Calculated properties

According to PBEsol on HSE06 geometries, Cl on O's site next to Fe on Ga's site in β-Ga2O3 in C2/m (charge +1, spin 5/2, on the O site with 3 Ga at a mean 1.91 Å and the Ga site with 6 O at a mean 2.00 Å, about C1 symmetry, nucleus: Cl with 2 Ga at 2.27 to 2.40 Å and 1 Fe at 2.40 Å, part of the defect, 2.4 Å from the atom with the most spin) (remark: the isotropic part lacks core polarization; in a test radical the isotropic part was over 25% off the all-electron value) has an isotropic hyperfine parameter A_iso of chlorine-35 of 7.59 MHz and a b(³⁵Cl) (with A∥ = a + 2b) of 2.67 MHz.